elementary step SiCl<sub>4</sub>* → SiCl<sub>3</sub>* + Cl* on CoSi<sub>2</sub>(111) (Si termination) with N,N'-diisopropylacetamidinate pre-adsorbed at 1.3 per nm², 1.49 nm² cell, iPr-amd: N,N'-diisopropylacetamidinate
functional: RPBE//rev-vdW-DF2
remark: the saddle is mainly another motion than the bond's breaking
transition-state energy relative to the gas-phase reactant: 2.46 eV